When Be₂B₂O₅ (space group Cc, #9) is calculated with r2SCAN meta-GGA, the volumetric mass density is 3.17 g/cm^3, the energy relative to the most stable decomposition products is 81 meV/atom and the E_coh per atom is 6.48 eV atom⁻¹. When Pd3Se4 (space group C2/m) is calculated with DFT-LDA, the volumetric mass density is 8.16 g/cm^3, the energy relative to the most stable decomposition products is 17 meV/atom and the density of states at the Fermi level is 0.41 per eV per atom.